Computed values

formula  space group  system  theory  remark  principal ¹⁷O hyperfine value (smallest in size) [MHz]  principal ¹⁷O hyperfine value (middle in size) [MHz]  principal ¹⁷O hyperfine value (largest in size) [MHz]  core-polarization part of the isotropic ¹⁷O hyperfine coupling [MHz]
ordered Hf₀.₅Zr₀.₅O₂  Pc  Al–La defect pair (Al_Hf–La_Hf), polar orthorhombic phase, Hf and Zr in alternate (001) planes, charge -1, spin 1/2, about C1 symmetry, nucleus: O with 1 Al at 2.00 Å, 1 Hf at 2.08 Å, 1 O at 2.20 Å and 1 Zr at 2.22 Å, 2.2 Å from the atom with the most spin  HSE06  this charge is never the stable one  -11.3  -12.5  -185  49.3
ferroelectric orthorhombic HfO₂  -  Si–H defect pair (Si_Hf–Hᵢ), charge 0, spin 1/2, about C1 symmetry, nucleus: O with 1 Si at 1.66 Å and 2 Hf at 2.10 to 2.26 Å, 1.66 Å from the atom with the most spin  HSE06  this charge is never the stable one; the electron may be partly the host's own  -29.3  -29.8  -56.3  6.48
periclase (MgO)  -  N–Ti defect pair (N_O–Ti_Mg), charge 0, spin 1/2, about C4v symmetry, nucleus: O with 6 Mg at 2.09 to 2.10 Å, 4.71 Å from the atom with the most spin, mean of 8 alike  HSE06  -  -0.29  -0.30  -0.79  0.04
monoclinic Ga₂O₃  -  Fe–Ge defect pair (Fe_Ga–Ge_Ga), charge 0, spin 2, on the Ga site with 4 O at a mean 1.84 Å and the Ga site with 6 O at a mean 2.00 Å, about C1 symmetry, nucleus: O with 2 Ga at 1.79 to 1.90 Å and 1 Fe at 2.06 Å, 2.06 Å from the atom with the most spin  HSE06  -  -8.77  -10.7  -15.0  1.25
m-ZrO₂  -  N–F defect pair (N_O–Fᵢ), charge -1, spin 1/2, on the O site with 3 Zr at a mean 2.09 Å, about C1 symmetry, nucleus: O with 3 Zr at 2.05 to 2.11 Å, 2.45 Å from the atom with the most spin  HSE06  this charge is never the stable one  -18.7  -19.1  -53.9  9.55
θ-Al₂O₃  -  Si–vacancy defect pair (Si_Al–Va_O), charge 0, spin 1/2, on the Al site with 4 O at a mean 1.77 Å and the O site with 3 Al at a mean 1.79 Å, about C1 symmetry, nucleus: O with 3 Al at 1.76 to 1.86 Å, 3.36 Å from the atom with the most spin  HSE06  -  -30.7  -31.2  -38.9  1.26
alpha-quartz SiO2  P3221  Ag on Si's site, charge +1, spin 1, about C1 symmetry, nucleus: O with 1 Si at 1.70 Å and 1 Ag at 2.23 Å, 2.94 Å from the atom with the most spin  HSE06  a lower, rearranged state exists; may be spin-contaminated  43.7  45.8  -156  56.5
anatase TiO2  I41/amd  Ni on Ti's site, charge +1, spin 1/2, about Cs symmetry, nucleus: O with 1 Ni at 1.84 Å and 2 Ti at 2.17 to 2.39 Å, with the most spin  HSE06  a lower, rearranged state exists  66.4  83.0  -325  121